Formula, Space group, Theory, Result
Fe5Ir7, Cmmm, r²SCAN, energy lowering from the most stable collinear to a spiral spin structure 0.0 meV per magnetic atom; deviation from collinearity of the nearest mutually rotated spins in the spin spiral 0.00 degrees; spin-spiral twist rate q 0 ° per nm
FeSc2AlO6, P-6m2, r2SCAN+U, energy lowering from the most stable collinear to a spiral spin structure 17.9 meV per magnetic atom; spin-spiral twist rate q 750 ° per nm; pitch length of the magnetic spiral 5 Å; deviation from collinearity of the nearest mutually rotated spins in the spin spiral 60 degrees
HgReCl6, P-31c, r2SCAN+rVV10, energy lowering from the most stable collinear to a spiral spin structure 4.2 meV per magnetic atom; spin-spiral twist rate q 370 ° per nm; pitch length of the magnetic spiral 10 Å; deviation from collinearity of the nearest mutually rotated spins in the spin spiral 12 degrees
BaCaTiF7, P2_1/c, r2SCAN+U, energy lowering from the most stable collinear to a spiral spin structure 0.0 meV per magnetic atom; deviation from collinearity of the nearest mutually rotated spins in the spin spiral 0.00 degrees; spin-spiral twist rate q 0 ° per nm